Calculated properties

| crystal | case | theory | remark | energy of the proposed path's top less that on the clean surface, both relative to the gas [eV] |
|---|---|---|---|---|
| reaction AlH3(N(CH3)3)* → AlH3* + N(CH3)3* on Al-terminated θ-CuAl2(001) precovered with 1.1 dmap per nm² | 1.83 nm² cell, dmap: 1-dimethylamino-2-propoxide | r²SCAN+rVV10//rev-vdW-DF2 | the same calculation in rev-vdW-DF2 missed its lab check on clean surfaces' barriers; the surface itself rearranges; no saddle was found on the path; the clean surface's cell may differ in width | 0.02 |